Computed values

1. ordered In₀.₅Ga₀.₅Te (space group I222): r2SCAN (remark: doubtful: the cell and its end members may not have kept one structure) enthalpy of mixing ΔH_mix from the I4/mcm end members InTe and GaTe 6.841 meV/atom